Simulation summary

Calculations on Zr2CN in P4/mmm (+0.75% uniaxial strain along [100]) with vdW-DF-cx (remark: without LO-TO splitting) yield an ω_max(Γ) of 521 cm⁻¹. With DFT (PBE), we obtain for ordered In0.5GaAl0.5O3 in Cm (at 3 GPa) a calculated bandgap of 1.9 eV. Calculations on Ag2GaFeTe4 in I-4 with DFT-LDA yield a mass per unit volume of 6.458 g/cm^3, a mean nearest-neighbour distance of 2.541 Å, a lattice parameter a of 6.093 Å, a c-axis length of 11.80 Å and a ⟨dNN⟩ (Fe site, 4-fold coordination) of 2.468 Å. With r2SCAN meta-GGA, we obtain for Be2Zn3Se2Te3 in R3m a ΔHf of -0.6 eV atom⁻¹. Calculations on intermetallic MoCrBi4 in C2 (+3% uniaxial strain along [001]) with PET-OMat-S (machine-learned potential) yield an E_strained − E_unstrained of 5.329 meV atom⁻¹ and a uniaxial stress σ (positive in tension) of 2.182 GPa. Calculations on ordered Ge0.75Si0.25 in Cm (+1.5% biaxial strain in the (001) plane) with DFT (PBEsol) yield a longest center-to-vertex distance in the Ge coordination polyhedron of 2.496 Å and an out-of-plane strain normal to (001) of -0.916 %. Calculations on Cs2NaSbCl6 double perovskite with optB88-vdW yield a mh* (harmonic average over directions) of 2.124 mₑ. With DFT (PBE), we obtain for ordered Ge0.5Si0.5O2 in P2_1 (+1% uniaxial strain along [100]) (remark: doubtful) a mh* (harmonic average over directions) of 2.916 mₑ.